Formula	Symmetry	System	Theory	Remark	Result
zirconium platinum silicide (ZrPtSi)	Pnma, No. 62	r2SCAN-relaxed structure, b < a < c	r²SCAN + spin-orbit coupling	its Fermi surface is small, so slight doping could change this greatly	Sharvin conductance per unit area through the (111) plane 0.0547 ×10¹⁵ S/m²
a-SiCN:H (39 at.% H, Si36N22C28H54)	-	reaction Si-CH3 + H2O → Si-OH + CH4 of one molecule with one Si-CH3 bond, attack on Si (linked to 1 H, 3 C) with C leaving (linked to 3 H, 1 Si, at 105°/113°/114° to the breaking bond), for one representative linkage of 1.87 Å	transition-state theory on r²SCAN+rVV10	not checked against measurements; the glass is a bond-switching model; no tunnelling or back reaction	log10 of the pre-exponential factor in s⁻¹ at 900 °C, including the zero-point contribution 11.8
wurtzite GaN with Y on 8.33% of the cation sites	-	stress-free, one quasi-random Ga44Y4N48 cell, uniform polarization reversal through the layered hexagonal structure	LDA	-	spontaneous polarization Ps (half the switched charge along c) 129.5 μC cm⁻²
Si solute at the Ir Σ5(210)[001] STGB (fcc)	-	Ir-site substitution, solute areal density 6.05 nm⁻²	PBEsol + Landauer transport	the same calculation in r2SCAN missed its lab check on pure metals' clean boundaries; the solute changed the boundary's structure; may not be converged	solute contribution to the specific grain boundary resistance 0.462 fΩ m²; resistance-area product 0.910 fΩ m²; mean electron reflection probability 65.3 %; Landauer conductance per unit area 0.7176 ×10¹⁵ S/m²
P21/c HfO2 with N substituting on 3.12% of anion sites, charge-balanced by O vacancies at 1.56% site concentration	-	Hf32O61N2 supercell in its lowest-energy orientation, clamped to the -2% biaxially strained (111) plane of the polar phase	r²SCAN+rVV10	the monoclinic phase is strongly distorted	volume/cation 34.14 Å3; in-plane film stress, averaged over the two in-plane directions (tensile > 0) -3.6 GPa
HN(CH3)2* on Ru(0001)	-	-	detailed balance with unit sticking on optB88-vdW//rev-vdW-DF2	the same calculation in rev-vdW-DF2 missed its lab check on binding energies	log10 of the rate constant for desorption in s⁻¹ at 200 °C 2.5; log10 of the rate constant for desorption in s⁻¹ at 300 °C 5.0; log10 of the rate constant for desorption in s⁻¹ at 400 °C 6.7
cristobalite-like GeSe2	I-42d	H on Se's site	DD-RSH-CAM	this method missed its lab check	highest stable defect charge state 1 e; q_min (lowest stable charge state) -1 e
Si–Si oxidation by HO2⁻(aq) in silicon modeled as the Si(SiH3)F2-SiH3 cluster	-	with 3 extra water molecules treated explicitly, 1 mol L⁻¹ etchant, oxidation via a multistep mechanism	PBE0-D3(BJ)/SMD//B3LYP-D4	this method missed its lab check	relative Gibbs energy of the pre-reactive complex (25 °C, separated reactants as zero) 27.8 kJ/mol; Gibbs energy change from the separated reactants to the first intermediate (adduct) at 25 °C 13.2 kJ/mol; Gibbs energy of the second transition state relative to the separated reactants (Si-O forms and Si-O breaks, 25 °C) 15.8 kJ/mol; Gibbs energy of the second intermediate relative to the separated reactants (with the bond whole, 25 °C) 11.5 kJ/mol; Gibbs energy of the third transition state relative to the separated reactants (Si-O forms and Si-O breaks, 25 °C) 24.4 kJ/mol; G(INT3, adduct) − G(separated reactants) at 25 °C -40.9 kJ/mol
gas-phase reaction Mo(iPrCp)2H2 + NH3 → Mo(iPrCp)H2(NH2) + iPrCpH	-	-	ωB97M(2)//PBE0-D3(BJ)	not checked against measurements; the saddle lies below the separated products; the functionals disagree widely; the barrier from the reactants' complex may be much higher	ΔH‡ (298 K), one step, relative to separated reactants 209.9 kJ/mol
vacancy-compensated Bi-doped Pca2₁ ZrO2, Bi on 6.25% of cation sites and vacancies on 1.56% of O sites	-	0 GPa, one Zr30Bi2O63 quasirandom supercell, spatially uniform +P to −P switching, tetragonal pathway	r²SCAN+rVV10	not checked against measurements	polarization switching barrier 51.6 meV per formula unit; relative energy of the reversed state (initial state = 0, dopants not redistributed) 41.7 meV per formula unit; spontaneous polarization Ps (half the switched charge along c) 46.7 μC cm⁻²
decomposition of surface-bound SiHCH3 to SiCH3* and H* on Ru/Si-terminated CsCl-type RuSi (110)	-	-	harmonic transition-state theory on RPBE//rev-vdW-DF2	-	log10 of the forward rate constant in s⁻¹ at 200 °C 10.3; log10 of the forward rate constant in s⁻¹ at 300 °C 10.9; log10 of the forward rate constant in s⁻¹ at 400 °C 11.4; common logarithm of the rate constant of the back reaction in s⁻¹ per site, at 300 °C and unit coverages 10.2
InGaZnO4 (amorphous, low density, 5.24 g/cm³)	-	O atom (bonded to 3 Ga at 1.86 to 1.88 Å), undefected host, quenched structure no. 7	HSE06 on r²SCAN geometries	such values missed their lab check; a learned potential made the glass	C_Q(¹⁷O) 6.50 MHz
nitrogen incorporated in place of oxygen in an amorphous oxide of In, Ga and Zn in the atomic ratio 1:4:1	-	at an O site with original bond lengths of 1.85, 1.90 and 2.13 Å (Ga–O) and 2.20 Å (Zn–O)	DD-PBE0	a learned potential made the glass; not checked against measurements, and a related check on crystals missed; a single hole may be bound too weakly; one site in one model; includes a lasting rearrangement of the glass	U_eff -0.44 eV
an isolated pair of neutral P and Nb atoms	-	lowest electronic state found, relative to the separate atoms	scalar-relativistic ωB97M-V	not checked against measurements	interaction energy at a separation of 0.2 Å 11193.4 eV; interaction energy at a separation of 0.25 Å 6854.0 eV; interaction energy at a separation of 0.3 Å 4478.8 eV; interaction energy at a separation of 0.35 Å 3101.4 eV; interaction energy at a separation of 0.4 Å 2237.3 eV; interaction energy at a separation of 0.45 Å 1613.8 eV
otherwise H-covered Ge(001)-2×1	-	reaction SnH3* → SnH* + H2(g) (elimination from an adsorbed fragment; the group's H leaves with one of its own H atoms) at the two atoms of one dimer (Ge-SnH3 and Ge-H), 2.56 nm² cell	RPBE//r²SCAN+rVV10	not checked against measurements; the surface rearranged as it relaxed	overall reaction energy, products separated 0.31 eV; reaction energy with products still adsorbed 0.33 eV; ΔE_des of the gaseous product -0.02 eV
a-Ta2O5 with a surface OH coverage of 4.7 per nm²	-	reaction O-H* + Mo(C6H6)2 → O-Mo(C6H6)(C6H6·H)*, surface cell area 1.27 nm²	rev-vdW-DF2//r²SCAN+rVV10	not checked against measurements; a structure isn't fully relaxed; one patch of a glass that a learned potential made; the slab has a lower form	adsorbed-product state energy with respect to the isolated reactants -1.03 eV
Cl–Si(100)(2×1) with one Si–Cl bond per dimer atom	-	C atom (in CH3AlCl; bonded to 3 H and Al) of reacted AlMe2Cl (split into CH3AlCl2 (with Cl from the slab, with no bond to the surface) and CH3 (on Si)), surface coverage 0.85 nm⁻²	PBEsol ΔSCF on r²SCAN+rVV10 geometries	its lab check passed, but had no case like this; other products may be lower	C 1s XPS binding energy referred to the vacuum level of the surface before adsorption and calibrated to a single measured peak 289.10 eV
wurtzite AlN with B on 16.7% of the cation sites, with the dopants filling adjacent basal planes in turn	-	stress-free, Al40B8N48 cell, single domain	LDA	not checked against measurements	piezoelectric stress constant e33 1.74 C/m²; piezoelectric stress constant e31 -0.44 C/m²; piezoelectric stress constant e15 -0.38 C/m²; piezoelectric stress constant e31,f of a clamped thin film -0.96 C/m²
Zr(NEtMe)4 adsorbed on bare AlN(10-10)	-	intact molecule, surface coverage 0.59 nm^-2	r²SCAN+rVV10	partly dissociated, with a bond stretched by over 18%	shortest Zr(adsorbate)-N(surface) bond length 2.22 Å; shortest N(adsorbate)-Al(surface) bond length 1.93 Å; largest-magnitude change in Zr-N bond length on adsorption (signed) 0.476 Å; largest-magnitude change in C-N bond length on adsorption (signed) 0.050 Å; largest-magnitude change in C-H bond length on adsorption (signed) 0.024 Å
isolated slab with 8 metal-atom layers built from bulk ferroelectric Pca21 HfO2 in the (011) orientation	-	polar c axis, 1×2 supercell, 1 OH⁻ adsorbed on the positive surface and as many H⁺ on the negative surface per 74 Å² cell	r²SCAN+rVV10	not checked against measurements	parent bulk phase energy with the monoclinic (P21/c) bulk set to zero 44.8 meV per cation
monoclinic ZrO2	P2_1/c, No. 14	interstitial fluorine (F_i), net magnetization 1 μB (q = 0), 0 μB (q = -1), metastable geometry for q = -1	DD-r²SCAN	such barriers missed their lab check, and real ones can be far lower	classical electron capture barrier at charge 0 from the configuration coordinate diagram 0.52 eV; Marcus barrier for electron capture in charge state 0 0.67 eV
a-InGaZnO (In:Ga:Zn = 2:1:2)	-	In atom (bonded to 6 O; 3.03 Å from the defect) at interstitial H (charge -1; as H on metal; nearest metals Zn at 1.6 Å, Ga at 1.8 Å, In at 3.0 Å, Zn at 3.5 Å and In at 3.5 Å)	LAK on r²SCAN geometries	such values missed their lab check, which had only other elements; a learned potential made the glass; usually not the lowest form at this charge; includes a lasting rearrangement of the glass	C_Q(¹¹⁵In) -163 MHz
RhO(chd) adsorbed on Rh(211)	-	chd: 1,3-cyclohexadiene	optB88-vdW//rev-vdW-DF2	the same calculation in rev-vdW-DF2 missed its lab check	ΔEf [Rh(s), CH4(g), H2O(g), H2(g) reference] 4.46 eV
reaction MoClBr4(g) + e⁻ → MoBr4⁻(g) + Cl(g)	-	-	ωB97M-V//ωB97X-D3(BJ)	not checked against measurements	thermodynamic threshold energy at 0 K -1.39 eV